compound & symmetry & method & remark & formation enthalpy [eV per atom] \\
\hline
Cd$_2$HgSeTeS & C2 & HSE06 & - & -0.55 \\
Mg$_5$S$_4$Se & R3m & TPSS & doubtful: it includes the strain energy of another functional's geometry & -1.46 \\